Calculated properties

Compound & Case & Theory & Remark & ¹⁷O quadrupolar coupling constant C_Q [MHz] \\
\hline
low-density non-crystalline InGaZnO$_{4}$ (mass density 4.75 g/cm³) & O atom (bonded to 3 Ga at 1.87 to 1.90 Å), pristine, quenched model 6 & r²SCAN with semicore states & such values missed their lab check; a learned potential made the glass & 5.80 \\